| Compound | Case | Functional | Remark | Result | experimental value |
|---|---|---|---|---|---|
| hexagonal Ta₄AlC₃(0001) on top of orthorhombic PtSi(101) | - | r²SCAN+rVV10 | - | work of separation 4.24 J/m²; shortest distance across 2.56 Å; contact potential -0.16 eV | - |
| Pu2C3-type Y₂C₃(110) on top of anti-bixbyite Mg₃P₂(110) | - | r²SCAN+rVV10 | - | shortest distance across 2.23 Å; interface dipole -0.38 eV | - |
| orthorhombic TiSi(110) on top of cubic GeTe(110) | - | r²SCAN+rVV10 | this method failed a lab check: work of separation | work of separation 1.37 J/m² | - |
| monolayer MoTe₂ in contact with Pb(111) | - | r²SCAN+rVV10 | - | unrelaxed work of separation 0.416 J/m²; spacing 3.462 Å; work function of the contact 3.911 eV; change of vacuum level on adding the sheet 0.292 eV | - |
| tetragonal AlGaAs₂(112) [zincblende (110)] with a zinc-blende BeTe(110) overlayer, fit 4 | - | r²SCAN+rVV10 with dielectric-dependent hybrid r²SCAN band edges | this method missed its lab check | valence offset (film less substrate) -0.16 eV; conduction offset (film less substrate) 0.71 eV | - |
| tetragonal Hf₃Ge₂(100) on top of cubic CoAl(110) | - | r²SCAN+rVV10 | - | work of separation 3.09 J/m²; shortest distance across 2.29 Å; contact potential -1.60 eV | - |
| L-Mg₂NF(001) on top of tetragonal BaCu₂O₂(001) | - | r²SCAN+rVV10 | - | work of separation 1.62 J/m²; shortest distance across 2.01 Å; interface dipole 0.23 eV | - |
| film of hexagonal LaZn₅(101̄0) on orthorhombic SrBi₂Ta₂O₉(110) | - | r²SCAN+rVV10 with HSE06 band edges | this method failed a lab check: a barrier's change between two metals on one substrate | electron barrier 0.08 eV; hole barrier 3.66 eV | - |
| trigonal PtSe₂(0001) on top of tetragonal NbAs(101) | - | r²SCAN+rVV10 | - | work of separation 1.26 J/m²; shortest distance across 2.54 Å; contact potential 0.48 eV | - |
| film of trigonal TiTe₂(0001) on trigonal MgBe₂N₂(0001) | - | r²SCAN+rVV10 with HSE06 band edges | this method failed a lab check: a barrier's change between two metals on one substrate | electron barrier 4.77 eV; hole barrier 0.66 eV | - |
| tetragonal HfO₂(001) on top of cubic CaO(100) | - | r²SCAN+rVV10 | - | work of separation 1.01 J/m²; shortest distance across 2.28 Å; interface dipole 1.96 eV | - |
| AlB2-type YSi₂(101̄0) on top of monoclinic TiS₃(001) | - | r²SCAN+rVV10 | this method failed a lab check: work of separation | work of separation 0.33 J/m² | - |
| WN on a 3C-SiC(001) substrate | - | r²SCAN with HSE06 band edges | this method failed its lab check | electron barrier 0.23 eV; hole barrier 1.99 eV | WN on SiC (4H): Schottky barrier for electrons 0.91 eV (n-type, before anneal) |
| TiN(001) on top of corundum-type Ga₂O₃(112̄0) | - | r²SCAN+rVV10 | - | spacing 2.08 Å | - |
| Be4B on Ga2AsSb(001) | - | r²SCAN with HSE06 band edges | this method failed its lab check | electron barrier 0.27 eV; hole barrier 0.15 eV | - |
| interstitial Cl at the Ti(0001)/4H-SiC(0001) interface | 2D concentration of 0.76×10¹⁴ atoms per cm² | r2SCAN meta-GGA | the contact is strongly strained; an idealized interface; this method failed its lab check on Si and Ge | segregation energy (from the interior of 4H-SiC) -10.80 eV; segregation energy (from the interior of Ti) -0.21 eV | - |